ZnSeF (space group C2, No. 5), (100) facet, 17.0 Å film
functional: HSEsol
computed band gap: 2.23 eV

cadmium niobium oxide (CdNb$_{2}$O$_{6}$) (space group Amm2, No. 38)
functional: SG4
computed band gap: 3.03 eV

intermetallic Sc$_{6}$Au$_{5}$Ag, slab cut parallel to the (010) plane, about 7 Å thick ({110} on the underlying cubic axes), with Pd for the outermost Au
functional: r²SCAN
computed band gap: 0.00 eV

Sr2PdIn2, (001) film, about 11 Å thick (on the ordered crystal's own axes), with Sn for the outermost In
functional: HSE
computed band gap: 0.00 eV

HfCrP, (001) film, about 8 Å thick, with Fe for the outermost Hf
functional: GGA-PBEsol
remark: doubtful
computed band gap: 0.00 eV

Cs2BaZnCdS4 (space group Cm)
functional: r²SCAN
computed band gap: 2.46 eV

intermetallic Fe$_{2}$Au$_{4}$Pd$_{3}$ (space group C2/m, No. 12)
functional: HSE
computed band gap: 0.00 eV

D022 VPd$_{3}$ (space group I4/mmm, No. 139), (100) facet, 3.8 Å film
functional: PBEsol+SOC
remark: not the ground state
computed band gap: 0.00 eV